{"compound": "TiZr2", "space_group": "I4/mmm", "method": "optB86b-vdW", "E_f [eV atom⁻¹]": 0.07}
{"compound": "Ba2AgCuAs2", "space_group": "No. 187", "method": "r2SCAN+SOC", "E_f [eV atom⁻¹]": -0.91}
{"compound": "AgCdScSe3", "space_group": "No. 8", "method": "LDA", "remark": "doubtful: it includes the strain energy of another functional's geometry", "E_f [eV atom⁻¹]": -0.75}
{"compound": "SrCaCd2Sn2", "space_group": "No. 156", "method": "BEEF-vdW", "E_f [eV atom⁻¹]": -0.50}